Simulation summary

Task: estimate the PBE result for a N dopant on an O site (NO) (6-fold site) in trigonal K2O in P-3, #147 (1 out of 9).
Answer: net magnetic moment of the simulation cell (spin only) 1 μ_B

Task: estimate the SevenNet-0 (machine-learned potential) result for the (0001) surface plane of hexagonal Fe3Sn in P6_3/mmc, #194 (8.5 Å thick film).
Answer: specific surface energy 1.25 J m-2

Q: What does PBEsol give for the (110) surface plane of tetragonal Ta5As4 in I4/m, #87 (20.8 Å thick film)?
A: The ⟨d_NN⟩ is 2.622 Å, the z_max − z_min of the slab's atomic positions is 18.56 Å and the minimum atomic pair distance r_min is 2.580 Å.

Task: estimate the WC result for a neutral missing Nb atom (VNb) in a sheet of NbS2 (36 atoms/cell).
Answer: E_vac − E_F 6.13 eV

Q: What does RPBE give for the (001) surface plane of orthorhombic LaMnSi2 in Cmcm, #63 (4.0 Å thick film)?
A: The magnetization M is 0.92 μB per atom.

Task: estimate the PBE result for trigonal AlB3N4 in P3m1, #156.
Answer: a 2.706 Å, c lattice constant 8.972 Å, ρ 3.370 g cm⁻³, ⟨d_NN⟩ 1.590 Å and minimum atomic pair distance r_min 1.528 Å

Q: What does r²SCAN give for a Ge dopant on an In site (GeIn) (site 2 of 2) in trigonal In2GaP3 in P3m1, #156 (1 out of 8)?
A: The a is 4.064 Å, the c lattice constant is 9.923 Å, the average nearest-neighbor distance at the 4-coordinate dopant site is 2.406 Å and the change in average atomic volume is -0.982 %.

Task: estimate the r²SCAN result for an Ag dopant on a Cu site (AgCu) in tetragonal La2CuAl7 in P4mm, #99 (1 out of 4).
Answer: substitution energy E_sub 0.21 eV

Q: What does r²SCAN give for zinc-blende GaAs in F-43m (remark: doubtful: it includes the strain energy of another functional's geometry)?
A: The E_f is -0.46 eV atom⁻¹.
In experiments on it, the formation enthalpy is -17 kcal/mol (298 K).

Task: estimate the PBEsol+D3(BJ) result for a neutral Bi vacancy (next to 6 Ba and 3 Na) in NaBaBi in P31m (27-atom cell) (remark: doubtful: the moment doesn't fit the electron count, so bands are partly filled on this k-mesh).
Answer: net magnetic moment of the simulation cell (spin only) 0.710 μ_B and largest single-site spin moment (m_max) 0.081 μ_B

Task: estimate the PBEsol result for the (100) surface plane of monoclinic ordered W0.5Mo0.5Si2 in C2/m, #12 (3.9 Å thick film).
Answer: specific surface energy 2.65 J m-2

Q: What does LDA give for the (11-20) surface plane of rhombohedral CdGeN2 in R3m, #160 (8.4 Å thick film)?
A: The EA is 5.35 eV.